1. OH-terminated amorphous TiO2 (4.1 OH nm⁻²), reaction O-[C3H9Si]* + Ru(EtCp)2 → O-Ru(EtCp)* + [C3H9Si]EtCp (Ru(EtCp)2 = bis(ethylcyclopentadienyl)ruthenium) at a full inhibitor layer of (dimethylamino)trimethylsilane (bound by SiMe3(NMe2) + H* → SiC3H9* + C2H7N; 3.4 per nm²), 1.46 nm² surface unit cell, gas-phase pressure of 10 Pa: transition-state theory on r2SCAN+rVV10 (remark: not checked against measurements; a higher saddle may lie on the way; one patch of a glass that a learned potential made; with estimated vibrations) log10 of the net turnover frequency in s⁻¹ at 150 °C, neglecting competing reactions -42.2, log10 of the net turnover frequency in s⁻¹ at 250 °C, neglecting competing reactions -34.4, log10 of the net turnover frequency in s⁻¹ at 350 °C, neglecting competing reactions -29.1
2. InGaZnO4 [P2/m], W on In's site, with its cations ordered, on the In site with 6 O neighbours at a mean 2.19 Å, net spin 1 μB at charge +2 and 2 μB at charge +1: DD-r2SCAN (remark: such values missed their lab check) FWHM at 0 K of the luminescence from hole capture by a centre of charge +1 0.51 eV